A neutral vanadium-site vacancy in monoclinic O8 V2 W1 (space group Cm, monoclinic) (under V-rich growth conditions, 2a site at x = 0.38, y = 0, z = 0.21) was studied in r2SCAN, where its formation enthalpy equals 11.1 eV.